Calculations on FeMn in P6̄m2 (P6̄m2 ordered phase, 56% dissimilar pairs) with MEAM (force field) yield a ΔE vs. P3̄m1 order of 74.61 meV/atom.
With MACE-MPA-0 (machine-learned potential), we obtain for ZrTaCSn in P6₃mc a ΔE vs. P3̄m1 order of -6.017 meV/atom.
With HSEsol+SOC, we obtain for Zr3TaC2 in Pm (remark: doubtful: it includes the strain energy of another functional's geometry) a ΔE vs. P3̄m1 order of 1.635 meV/atom.